Simulation summary

| formula | method | remark | activation enthalpy at 298 K (one step) [kJ/mol] | activation entropy at 298 K and 1 bar (one step) [J/(mol K)] |
|---|---|---|---|---|
| gas-phase reaction Zr(NMe2)4 → ZrH(NMe2)3 + MeN=CH2 | PBE0-D3(BJ) | not checked against measurements; the saddle lies below the separated products | 176.5 | -11 |